Calculations on Ruddlesden-Popper Ba2SnO4 (I4/mmm) (+1% uniaxial strain along [110]) with r2SCAN meta-GGA (remark: doubtful) yield a direction-averaged hole mass m_h (harmonic mean) of 1.888 m₀. With HSE06 hybrid DFT, we obtain for NaLiZnTe2 (I-4m2, No. 119) (remark: doubtful) a direction-averaged hole mass m_h (harmonic mean) of 0.441 m₀.